Computed values

When Ru-site V in amorphous Ru50Zr50 (averaged over sites) is calculated with PBEsol on r²SCAN geometries (remark: the same calculation in r2SCAN missed its lab check; a learned potential made the glass; some hops end in hardly any well; some hops differ from the host atom's; sites were chosen for an easy hop of the host's atom), the vacancy-mechanism activation energy referenced to Ru self-diffusion, ΔEm − Eb with Eb positive for attraction is 0.61 eV.